21H-silicon carbide, +2% biaxial strain in the (0001) plane by r²SCAN => conduction-band effective mass 0.45 m_0; vs lab value: unstrained SiC (α, P63mc): electron mass = 0.6 m_e (averaged effective mass)
Li7TaO6 [R3] by GLLB-SC (remark: doubtful: the result may have an error that comes from the set-up or the analysis) => conduction-band effective mass 2.86 m_0
Al7N2P5 [I-4m2] by GGA-PBEsol => conduction-band effective mass 0.24 m_0
SnGe3Se3Te [Pm], +1.12% shear strain between [010] and [100] by rev-vdW-DF2 => conduction-band effective mass 0.19 m_0
EuFCl [P4/nmm], +1% uniaxial strain along [001] by PBEsol+SOC (remark: doubtful: the gap is so narrow that the bands may be inverted) => conduction-band effective mass 1.09 m_0
C10H24Cu2N4O8 [P-1], at 2 GPa by rev-vdW-DF2+U (remark: not the ground state; doubtful) => conduction-band effective mass 4.63 m_0
Ta2Mg4O9 [P3c1] by GGA-PBEsol (remark: doubtful) => conduction-band effective mass 3.76 m_0
boron subarsenide [R-3m] by DFT-LDA => conduction-band effective mass 0.34 m_0